DFT results

Formula; Symmetry; Case; Theory; Remark; Result; observed
hexagonal Sc₂BiTe; P6̄m2, hexagonal; -; r2SCAN meta-GGA; -; "shear modulus 39 GPa; Young's modulus 97 GPa"; -
orthorhombic Cu₂RuO₆; Pbcn, orthorhombic; -; r2SCAN meta-GGA; -; "density 6.14 g/cm³; energy above competing phases 90 meV/atom; cohesive energy 4.13 eV/atom; states at Fermi level 0.35 per eV per atom"; -
rhombohedral NiHf₂GeTe₅; R3m, rhombohedral; -; r²SCAN+rVV10; -; "density 7.45 g/cm³; energy above competing phases 30 meV/atom; cohesive energy 4.57 eV/atom; states at Fermi level 0.09 per eV per atom"; -
orthorhombic Mn₂PtAl; Pnma, orthorhombic; -; r2SCAN meta-GGA; -; "density 9.61 g/cm³; energy above competing phases 2 meV/atom; cohesive energy 4.56 eV/atom; states at Fermi level 0.42 per eV per atom"; -
orthorhombic Sr₁₂Co₄MnGa₆RhAs₆O₁₈; C222, orthorhombic; -; DFT (PBEsol); -; "largest atomic moment 0.82 μB; magnetisation 0.00 T; size of the spin polarisation at Fermi level 19 %; lead of parallel spins over the best other order 8 meV per magnetic atom"; -
spinel MgTi₂S₄; -; double counting: fixed, bands: pbesol, kelvin: 600; PBEsol+DMFT at 600 K with a fixed double counting; -; magnetic ions' share of the states at the poorer edge of the gap by DMFT, taken as 0 if there is no gap or a wide band sets it 0.00 %; -
NaBaV2O6; P4/mmm; -; a learned potential, on a structure that the potential relaxed and DFT didn't; -; "volume by a learned potential, on a structure that it relaxed and DFT didn't 11.11 Å³ per atom; formation energy by a learned potential, on a structure that it relaxed and DFT didn't -2.596 eV per atom; energy above rivals by a learned potential, on a structure that it relaxed and DFT didn't 137 meV per atom"; -
tetragonal AlPO₄; I4₁, tetragonal; -; r2SCAN meta-GGA; -; magnetic moment 0.0 μB/atom; -
orthorhombic Sc₂O₃; Pmma, orthorhombic; -; r2SCAN meta-GGA; -; formation energy -3.7 eV/atom; Sc2O3 (Ia-3): formation enthalpy -1905 kJ/mol
tetragonal CaZnZrS₄ (0 0 1); P4₁22, tetragonal; -; r2SCAN meta-GGA; -; surface energy 0.6 J/m2; -
orthorhombic ZnSiO₃; P2₁2₁2₁, orthorhombic; -; r2SCAN meta-GGA; -; calculated band gap 3.8 eV; -
rhombohedral InAl(BO₃)₂; R3̄, rhombohedral; -; r2SCAN meta-GGA; -; volume 9 Å³/atom; -
orthorhombic Sr₂MgP₂ (0 0 1); Cmc2₁, orthorhombic; -; r²SCAN+rVV10; may be polar; surface energy 1.0 J/m2; -
Ag3CuTeS; I213; -; HSE06+D3; -; formation energy -0.1 eV/atom; -
hexagonal ZrTi₃Nb₂Mn₁₂; P6̄2m, hexagonal; -; r2SCAN meta-GGA; -; volume 15 Å³/atom; -
Li2CdSiTe4; I-42m; -; r²SCAN+rVV10; -; magnetic moment 0.0 μB/atom; -